Calculated properties

4L-WS2 in the AbA-BcB-CbC-AcA configuration, bottom-up stacking notation, uppercase anions / r2SCAN+rVV10 (remark: not checked against measurements) / zone-center VBM energy with the top-side vacuum level set to zero -5.309 eV / contribution of layer 1 from the bottom to the valence band maximum 10 % / contribution of layer 2 from the bottom to the valence band maximum 40 % / contribution of layer 3 from the bottom to the valence band maximum 40 % / contribution of layer 4 from the bottom to the valence band maximum 10 % / conduction band edge Ec at 0.53 of the Γ–K distance from the zone center, relative to the vacuum level on the upper side -4.011 eV
5-layer stack of WSe2 in AbA BcB CbC BcB AbA stacking, bottom-up stacking notation, uppercase anions / rev-vdW-DF2 (remark: not checked against measurements) / valence band edge referenced to the upper vacuum level -5.043 eV / conduction band edge Ec relative to the vacuum level on the upper side -4.003 eV
5-layer stack of BN in Ab Ca Ac Ca Ac stacking, bottom-up stacking notation, uppercase anions / rev-vdW-DF2 with spin-orbit coupling (remark: not checked against measurements) / valence band maximum with respect to the top-side vacuum level, at 0.93 of the Γ→K distance -6.032 eV / contribution of layer 1 from the bottom to the valence band maximum 0.00 % / contribution of layer 2 from the bottom to the valence band maximum 10 % / contribution of layer 3 from the bottom to the valence band maximum 26 % / contribution of layer 4 from the bottom to the valence band maximum 38 % / contribution of layer 5 from the bottom to the valence band maximum 26 %
AbBcA BaCcB structure of bilayer α-In2Se3 with octahedral sides in and tetrahedral sides out, -1% in-plane biaxial strain, sites labeled bottom to top, uppercase for anions and lowercase for cations / DFT-LDA (remark: not checked against measurements; a layer's own planes slip at some shifts, so it may keep its form only by symmetry) / valence band edge referenced to the upper vacuum level -5.048 eV / conduction band edge Ec relative to the vacuum level on the upper side -4.525 eV
6-layer MoS2 with AbA BcB CaC AbA BcB CaC stacking, bottom-up stacking notation, uppercase anions / r2SCAN+rVV10 (remark: not checked against measurements) / zone-center VBM energy with the top-side vacuum level set to zero -5.605 eV / contribution of layer 1 from the bottom to the valence band maximum 0.00 % / contribution of layer 2 from the bottom to the valence band maximum 2 % / contribution of layer 3 from the bottom to the valence band maximum 10 % / contribution of layer 4 from the bottom to the valence band maximum 30 % / contribution of layer 5 from the bottom to the valence band maximum 43 %
3-layer stack of InSe in AbbA BaaB AbbA stacking, bottom-up stacking notation, uppercase anions / HSE06 on r2SCAN+rVV10 geometries (remark: not checked against measurements) / vacuum-aligned VBM (top-side vacuum, at fractional distance 0.13 from Γ to M) -6.033 eV / contribution of layer 1 from the bottom to the valence band maximum 26 % / contribution of layer 2 from the bottom to the valence band maximum 48 % / contribution of layer 3 from the bottom to the valence band maximum 26 % / Γ-valley conduction band edge Ec relative to the vacuum level on the upper side -4.374 eV / contribution of layer 1 from the bottom to the conduction band minimum 30 %
antiparallel bilayer of boron phosphide on WS2 in AbA Cb stacking, stacking order: bottom → top, anions: uppercase, in-plane lattices: strained to match / rev-vdW-DF2 (remark: not checked against measurements) / valence band edge referenced to the upper vacuum level -5.295 eV / conduction band edge Ec relative to the vacuum level on the upper side -4.412 eV
H-MoSTe on MoSe2 (bilayer, AbA BaB, S-Mo-Te bottom to top), stacking order: bottom → top, anions: uppercase, in-plane lattices: strained to match / optB86b-vdW (remark: not checked against measurements) / valence band edge referenced to the upper vacuum level -3.912 eV / conduction band edge Ec relative to the vacuum level on the upper side -3.479 eV
MoS2/WS2/MoS2 trilayer with AbA BaB AbA stacking, stacking order: bottom → top, anions: uppercase, in-plane lattices: strained to match / r2SCAN+rVV10 (remark: not checked against measurements) / zone-center VBM energy with the top-side vacuum level set to zero -5.496 eV / contribution of layer 1 from the bottom to the valence band maximum 18 % / contribution of layer 2 from the bottom to the valence band maximum 65 % / contribution of layer 3 from the bottom to the valence band maximum 18 % / K-point conduction-band minimum (CBM) measured from the upper-surface vacuum level -4.387 eV / contribution of layer 1 from the bottom to the conduction band minimum 50 %
3-layer stack of H-MoTe2 in AbA BcB CaC stacking, bottom-up stacking notation, uppercase anions / rev-vdW-DF2 (remark: not checked against measurements) / valence band edge referenced to the upper vacuum level -5.064 eV / conduction band edge Ec relative to the vacuum level on the upper side -4.177 eV
1L-WSe2 on 2L-MoSe2 (AbA CaC AbA stacking), stacking order: bottom → top, anions: uppercase, in-plane lattices: strained to match / rev-vdW-DF2 (remark: not checked against measurements) / valence band edge referenced to the upper vacuum level -5.238 eV / conduction band edge Ec relative to the vacuum level on the upper side -4.201 eV
an SnS-type monolayer of GeS, at +2% strain along the armchair axis with the other axis held, relaxed from a polar start / DFT (PBEsol) (remark: not checked against measurements) / valence band edge referenced to the upper vacuum level -4.739 eV / conduction band edge Ec relative to the vacuum level on the upper side -3.396 eV